zinc-blende GaAs, N-Si pair (N<sub>As</sub>–Si<sub>As</sub>), in the q = -1 charge state | r2SCAN meta-GGA (remark: such values missed their lab check; one k-point can split like atoms by about 0.3 eV) | mean initial-state As 3d binding energy shift of 4 atoms at 3.4 Å from the defect centre, relative to the pristine crystal -0.28 eV | As 3d initial-state CLS (binding-energy scale, perfect-crystal reference) of one atom at a distance of 4.3 Å from the defect centre -0.18 eV | mean initial-state As 3d binding energy shift of 2 atoms at 4.5 Å from the defect centre, relative to the pristine crystal -0.30 eV | mean initial-state As 3d binding energy shift of 3 atoms at 5.1 Å from the defect centre, relative to the pristine crystal -0.15 eV | As 3d initial-state CLS (binding-energy scale, perfect-crystal reference) of one atom at a distance of 5.8 Å from the defect centre -0.15 eV